Calculated properties

Calculations on monoclinic AlNbO4 (space group C2/m) with HSE06 (remark: without LO-TO splitting) yield a maximum zone-center phonon frequency (no LO-TO splitting) of 953 cm-1.